Computed values

We ran SevenNet-l3i5 (machine-learned potential) on a two-dimensional crystal of LiScCl4 (remark: without LO-TO splitting) and found that its highest Γ-point phonon frequency is 363 cm⁻¹.